Computed values

## zinc oxide (10-10) contacted by ZrZn2
DFT (r2SCAN) results
interfacial energy γ: -0.51 J/m²

## Fd-3m LiZn(100) on P63/mmc LiNbO2(0001)
r2SCAN+rVV10 results
shortest distance across the interface: 1.97 Å
interface dipole barrier: 2.89 eV